DFT results

PBEsol run on WMo₂Si₂C₅ (P3m1) finished: calculated band-gap energy = 0.00 eV
SCAN run on PdPtGe (P63mc) finished: calculated band-gap energy = 0.00 eV
r2SCAN+rVV10 run on Y₂OsPt₃Si₄ (P4̄m2) finished: calculated band-gap energy = 0.00 eV
LDA run on C₂H₆Hg (P2₁/c), under +3.38% shear between [001] and [010] finished: calculated band-gap energy = 3.97 eV
r²SCAN run on MoCu (Pmma), on the lattice of MoIr finished: calculated band-gap energy = 0.00 eV
HSE06 run on VMo₂Si₃C₆ (P3m1) finished: calculated band-gap energy = 0.00 eV
HSE06 run on Sc₄WMn₅ (P4/mmm), ISPIN = 1 finished: calculated band-gap energy = 0.00 eV
HSE06 run on PbZrO₃ (R3̄c) finished: calculated band-gap energy = 3.80 eV
HSE06 run on Rb₂ZnGeSe₄ (P4₂/mcm) finished: calculated band-gap energy = 1.06 eV
PBEsol run on LiCuAg₃Zn₄ (Imm2), (010) plane strained biaxially by +0.5% finished: calculated band-gap energy = 0.00 eV
HSE06 run on Hf₆SiAs₂ (P3) finished: calculated band-gap energy = 0.00 eV
PBEsol run on AgAuSn₈ (C222) finished: calculated band-gap energy = 0.00 eV